{"compound": "La2Ga2Sn", "space_group": "P4/mbm", "system": "neutral Ga vacancy, 30-atom cell, μi = μi(pure element)", "method": "r2SCAN+SOC", "remark": "doubtful: it includes the strain energy of another functional's geometry", "formation energy [eV]": 1.22}
{"compound": "K2NaGaI4", "space_group": "P2/m", "system": "neutral Na-on-K antisite (site 1 of 2), 32-atom cell, μi = μi(pure element)", "method": "AM05", "remark": "doubtful: it includes the strain energy of another functional's geometry", "formation energy [eV]": 0.49}